orthorhombic AlGa2N3 (space group C222) was studied in r²SCAN+D4 (remark: doubtful: it includes the strain energy of another functional's geometry), where its energy relative to the C2221 order equals 0.648 meV/atom.